Calculated properties

Calculations on one NH3 molecule in porous organosilicate glass (SiCOH) with two methyl groups to three Si (modelled as Si27C18O45H54) (at one cell's bottleneck, centred 2.69 Å from the nearest atom of the undisturbed glass, closest contact H to O 2.36 Å, at the transition state) with r2SCAN+rVV10 (remark: the glass is a bond-switching model; the top is approximate, as no saddle converged) yield a sum of the net Bader charges of the molecule's atoms of 0.00 e, a max. bond length (molecule) of 1.019 Å, a max. glass-atom displacement of 0.17 Å and a glass strain energy of 0.01 eV.

Calculations on one H2O molecule in amorphous silicon nitride with 20 at.% incorporated H (SiN:H, simulated as Si44N62H26) (TS geometry at one supercell's bottleneck, ringed by 9 Si and 9 N atoms and centred 1.4 Å from the nearest atom of the empty host, with a closest H–N contact of 1.49 Å) with r2SCAN+rVV10 (remark: the glass is a bond-switching model; for the intact gas, which may also react with the glass) yield a sum of the net Bader charges of the molecule's atoms of -0.09 e, a max. bond length (molecule) of 0.999 Å, a max. glass-atom displacement of 1.55 Å and a glass strain energy of 0.72 eV.

Calculations on one N2 molecule in amorphous-phase SiO2 (TS geometry at one supercell's bottleneck, ringed by 7 Si and 7 O atoms and centred 2.08 Å from the nearest atom of the empty host, with a closest N–O contact of 2.65 Å) with r2SCAN+rVV10 (remark: a learned potential made the glass) yield a sum of the net Bader charges of the molecule's atoms of -0.02 e, a molecular bond length of 1.112 Å, a max. glass-atom displacement of 0.59 Å and a glass strain energy of 0.39 eV.

Calculations on one NH3 molecule in H-free amorphous silicon oxycarbide with 9 at.% C (Si42C10O64 model) (at the transition state in one cell's bottleneck window, ringed by 14 silicon, 2 carbon and 12 oxygen atoms, centered 2.97 Å from the nearest atom of the unperturbed matrix, closest approach 2.45 Å between hydrogen and oxygen) with r2SCAN+rVV10 (remark: the glass is a bond-switching model; for the intact gas, which may also react with the glass; a lower path may be missing) yield a sum of the net Bader charges of the molecule's atoms of 0.01 e, a max. bond length (molecule) of 1.019 Å, a max. glass-atom displacement of 0.05 Å and a glass strain energy of 0.02 eV.

With r2SCAN+rVV10, we obtain for one CH4 molecule in amorphous SiBCN network in which 8% of the atoms are hydrogen (simulation cell Si28B24N54C8H10) (activated complex at the bottleneck of one simulation box, ring composition Si8B3N11, nearest atom of the unperturbed glass 1.61 Å from the center, minimum guest–host separation r(H···H) = 1.89 Å) (remark: the glass is a bond-switching model; for the intact gas, which may also react with the glass) a sum of the net Bader charges of the molecule's atoms of -0.02 e, a max. bond length (molecule) of 1.091 Å, a max. glass-atom displacement of 0.79 Å and a glass strain energy of 0.69 eV.

With r2SCAN+rVV10, we obtain for one H2O molecule in amorphous Si2N2O (at one cell's lowest site, centred 2.23 Å from the nearest atom of the undisturbed glass, closest contact H to N 1.69 Å, at rest) (remark: a learned potential made the glass; for the intact gas, which may also react with the glass) a sum of the net Bader charges of the molecule's atoms of -0.06 e, a max. bond length (molecule) of 1.006 Å, a max. glass-atom displacement of 0.22 Å and a glass strain energy of 0.69 eV.

With r2SCAN+rVV10, we obtain for one triplet O2 molecule in borophosphosilicate glass with three B and two P to 14 Si (modelled as Si28B6P4O75) (at one cell's lowest site, centred 2.84 Å from the nearest atom of the undisturbed glass, closest contact O to O 2.89 Å, at rest) (remark: the glass is a bond-switching model; the search can miss sites where the gas takes an electron or reacts) a sum of the net Bader charges of the molecule's atoms of -0.01 e, a retained fraction of the free molecule's spin moment, m/m_free of 0.99, a molecular bond length of 1.224 Å, a max. glass-atom displacement of 0.11 Å and a glass strain energy of 0.01 eV.

Calculations on one HF molecule in organosilicate glass (SiCOH) with CH2 as a quarter of its bridges (modelled as Si32C16O48H32) (at one cell's lowest site, centred 2.44 Å from the nearest atom of the undisturbed glass, closest contact H to O 1.61 Å, at rest) with r2SCAN+rVV10 (remark: the glass is a bond-switching model) yield a sum of the net Bader charges of the molecule's atoms of -0.05 e, a molecular bond length of 0.964 Å, a max. glass-atom displacement of 0.11 Å and a glass strain energy of 0.06 eV.